Simulation summary

At the r2SCAN+rVV10 level, KNaAs₃ (space group Fmmm, orthorhombic) shows a ΔEf of -0.47 eV/atom.
At the r²SCAN level, FrY(SeO₄)₂ (space group P3̄, trigonal) shows a ΔEf of -1.69 eV/atom.